Formula; Space group; Case; Theory; Remark; Result
amorphous InGaZnO4 of low density (5.24 g/cm³); -; "Ga atom (bonded to 4 O; 3.63 Å from the defect) at an O vacancy holding one H (charge +1; as H on metal; the missing O was bonded to 2 In, 1 Ga and 1 Zn; nearest metals Ga at 1.8 Å, Zn at 2.0 Å, In at 2.5 Å, In at 3.1 Å and In at 3.7 Å)"; HSE06 on r²SCAN geometries; "such values missed their lab check; a learned potential made the glass; the sign means little, as η is near 1"; nuclear quadrupole coupling constant C_Q of ⁷¹Ga -14.7 MHz
bixbyite Y2O3; -; substitutional Hf impurity at the Y site, charge +1, on the Y site with 6 O at 2.25 to 2.33 Å, atom: Y with 6 O at 2.26 to 2.37 Å, 3.5 Å from the defect; r²SCAN; -; "net Bader charge on Y in the ground state 2.21 e; defect-induced change in the Bader charge on yttrium 0.00 e"
adsorbate-free α-Al2O3(0001); -; reaction Al* + 3 HCl(g) + PMe3(g) → Al vacancy holding 3 H + AlCl3(PMe3)(g) at a top Al atom (originally bonded to 3 O), periodic surface cell, 1.37 nm² in area; rev-vdW-DF2//r²SCAN+rVV10; not checked against measurements; energy change of the overall reaction per etched atom -2.73 eV
gas-phase dissociation Ir(C5Me5)(C2H4) → Ir(C2H4) + C5Me5; -; -; r²SCAN-D4//ωB97X-D3(BJ); not checked against measurements; bond dissociation energy (BDE) at 0 K 3.99 eV
tetragonal (P42/nmc) ZrO2 with La on 12.5% of the cation sites and Ta on 12.5% of the cation sites; -; stress-free, one quasi-random Zr24La4Ta4O64 cell; LDA; not checked against measurements; "min(apc, bpc, cpc) 5.107 Å; intermediate edge length of the pseudocubic cell 5.120 Å; maximum pseudocubic lattice parameter 5.156 Å"
gaseous YCl3(NCMe)⁺; -; doublet, cation of: (acetonitrile)trichloroyttrium; ωB97X-D3(BJ); -; largest chlorine–yttrium–nitrogen bond angle 116 °
SiHCl_ad → SiH_ad + Cl_ad on δ-Ni2Si (100) (Ni-terminated, axes b < a < c); -; -; rev-vdW-DF2; not checked against measurements; reaction energy at infinite separation of the adsorbed species -0.07 eV
a regular Zn-O bond near the interface of amorphous HfO2 on amorphous In3GaZn2O8; -; 0.9 Å into the amorphous HfO2 from interface 1, total charge 0, reaction: among the atoms of Zn-O + HF, a step that breaks O-H and Hf-O and forms Zn-O, O-Hf and O-H; RPBE; "one path at one site in one model; not checked against measurements"; "initial-state energy, EIS, with the lone neutral site and HF in the gas phase as the energy zero -0.09 eV; energy change from the isolated neutral site and gaseous HF to the final state -0.61 eV"
amorphous HfO2 on amorphous Al2O3; -; "O atom (bonded to 1 Al at 1.74 Å and 2 Hf at 2.07 to 2.12 Å; 2.3 Å from the defect's centre; 0.5 Å into the amorphous Al2O3 from the interface) at an O vacancy (charge 0; 1.9 Å into the amorphous Al2O3 from the interface) in a stack"; r²SCAN ΔSCF on HSE06 geometries; "atoms' shifts narrowly missed their lab check; one small model of the interface"; O 1s core-level shift relative to the same atom in the defect-free structure 0.17 eV
gaseous InCl(OEt); -; name: chloro(ethoxo)indium; ωB97M-V without VV10//ωB97X-D3(BJ); -; permanent electric dipole moment 3.72 D
Co; P63/mmc; Si on Co's site at the basal ⟨a⟩ edge dislocation, Burgers vector 1/3⟨11-20⟩, line along ⟨1-100⟩, glide plane (0001), one defect per 8.7 Å of line; RPBE; the same calculation in r2SCAN missed its lab check in other metals; segregation energy to the dislocation, sign chosen so that positive means attraction 0.22 eV
amorphous SiO2 with 4.1 OH/nm²; -; "reaction O-H* + MoO2Cl2 → O-MoO2Cl* + HCl at a full inhibitor layer of bis(dimethylamino)dimethylsilane (bound by SiMe2(NMe2)2 + H* → SiC4H12N* + C2H7N; 2.1 per nm²), 1.45 nm² of surface per supercell"; r²SCAN+rVV10; "one patch of a glass that a learned potential made; the slab has a lower form"; "transition-state H–Cl distance (reacting atoms) 1.44 Å; transition-state Mo–O distance (reacting atoms) 2.03 Å; transition-state O–H distance (reacting atoms) 1.34 Å; transition-state Mo–Cl distance (reacting atoms) 2.92 Å"
adsorbed Al(C2H5)Br2 on Al-terminated Al3Ta(110); -; -; r²SCAN+rVV10//rev-vdW-DF2; the same calculation in rev-vdW-DF2 missed its lab check; "adsorption energy ΔE_ads (exothermic negative) -2.28 eV; formation energy ΔEf with respect to solid aluminum and gaseous HBr, CH4 and H2 -2.95 eV"
freestanding (110)-oriented ZrO2 thin film 8 cation layers thick, cut from the ferroelectric orthorhombic Pca2_1 phase; -; polar c axis, coverage of 1 H2O per 37 Å² on each face; r²SCAN+rVV10; this method missed its lab check; "surface formation energy (mean of both faces, relative to the crystal and free H2O at 0 K) 0.94 J m⁻²; total-energy change on adsorption per H2O added to the pristine slab (negative if stabilizing) -2.194 eV"
zinc-blende BAs; -; substitutional Se impurity at the As site, charge state +1; r²SCAN; -; direction-independent on-site spring constant k of selenium 15.9 eV/Å²
SiF3CH3 adsorbed on tetragonal MoSi2(110) with mixed Mo/Si termination; -; -; optB88-vdW//rev-vdW-DF2; the same calculation in rev-vdW-DF2 missed its lab check on binding energies; "harmonic ΔG_ads at 200 °C, 10 Pa 0.68 eV; harmonic ΔG_ads at 300 °C, 10 Pa 0.90 eV; harmonic ΔG_ads at 400 °C, 10 Pa 1.13 eV"
amorphous Ta2O5 with 4.7 OH/nm²; -; MoO2Cl2 adsorbed, 1.27 nm² supercell, gas pressure 10 Pa; transition-state theory on r²SCAN+rVV10; "not checked against measurements; includes a surface proton's move; one patch of a glass that a learned potential made; the slab has a lower form"; log10 of the equilibrium fractional coverage by the intact molecule at 250 °C, ignoring reactions 0.0
a-In-Zn-O (cation ratio In:Zn = 1:3); -; "metal with a share of the trapped electrons at an O vacancy holding one H (charge -1; with two electrons trapped on metals)"; LAK on r²SCAN geometries; "such values missed their lab check; a learned potential made the glass; most sites may ionize in a larger cell; some sites include a lasting rearrangement of the glass; most sites are probably less stable than at charge +1"; "mean absolute ⁶⁷Zn NQCC (C_Q) across 10 sites where that atom is Zn 28.7 MHz; 10-site minimum of the magnitude of C_Q = eQV_zz/h for Zn-67 where the atom in question is Zn 15.2 MHz; greatest magnitude of C_Q = e²qQ/h for ⁶⁷Zn among 10 sites where the species is Zn 45.0 MHz; 1σ scatter of absolute ⁶⁷Zn C_Q values over 10 sites occupied by Zn 11.5 MHz; size of the quadrupole coupling C_Q of ⁶⁷Zn (mean over the 4 sites where it's bonded to 2 O) 41.1 MHz; size of the quadrupole coupling C_Q of ⁶⁷Zn (mean over the 6 sites where it's bonded to 3 O) 20.4 MHz"
the reaction Ti(N(CH3)2)2Cl2* → Ti(CH3NCH2)(N(CH3)2)Cl2* + H* on Al-terminated Al3Ti(110); -; -; r²SCAN+rVV10//rev-vdW-DF2; this method puts whole depositions too far uphill; reaction energy at infinite separation of the adsorbed species 0.53 eV
HCOOH* → HCOO* + H* on Mo(110) precovered with 10.7 O/nm²; -; slab area 1.12 × 10⁻¹⁴ cm² per cell; harmonic transition-state theory on rev-vdW-DF2; "this method missed its lab check on clean surfaces' barriers; the layer rearranges into a lower form than its reference; the layer has a lower arrangement that the search missed; counts from the reactant's rearranged layer; the top may be too high, as its layer is in a higher form than the reactant's"; "log10 kf(200 °C) in s⁻¹ 3.8; log10 kf(300 °C) in s⁻¹ 5.5; log10 kf(400 °C) in s⁻¹ 6.6; log10 of the reverse rate constant in s⁻¹ at 300 °C, per site at unit coverages -4.9"
tetragonal (P42/nmc) Hf0.5Zr0.5O2 with Ce on 9.38% of the cation sites; -; stress-free, one quasi-random Zr15Hf14Ce3O64 cell; HSE06; not checked against measurements; calculated band gap (counting any defect levels) 4.24 eV
the reaction Ni(EtCp)* → Ni(cyclo[C(CHCH3)CHCHCHCH])* + H* on Si-terminated NiSi2(111); -; -; harmonic transition-state theory on r²SCAN+rVV10//rev-vdW-DF2; the same calculation in rev-vdW-DF2 missed its lab check on barriers; "log10 kf(200 °C) in s⁻¹ 4.4; log10 kf(300 °C) in s⁻¹ 6.0; log10 kf(400 °C) in s⁻¹ 7.2"
a-In-Zn-O (cation ratio In:Zn = 1:2); -; O atom (bonded to 1 In and 3 Zn at 1.91 to 2.18 Å) (the lower in coupling of 2 such), quenched structure 1, no defects; LAK on r²SCAN geometries; "such values missed their lab check; a learned potential made the glass; the sign means little, as η is near 1"; NQCC C_Q for ¹⁷O 1.36 MHz
adsorbate-free Rh(111); -; "surface Rh atom (bonded to 9 Rh, and to N of the adsorbate; 0.1 Å above the adsorbate-free surface's top heavy atom) beside intact adsorbed pyrrole, θ = 1.01 nm⁻²"; r²SCAN ΔSCF on r²SCAN+rVV10 geometries; its lab check passed, but had no case like this; "Rh 3d5/2 XPS peak position on a Fermi-referenced binding-energy scale calibrated with one measured line 307.12 eV; ΔBE(Rh 3d5/2) vs. the substrate peak -0.10 eV; initial-state Rh 3d5/2 chemical shift referenced to the substrate signal -0.27 eV; ΔBE_final(Rh 3d5/2) vs. substrate peak 0.17 eV"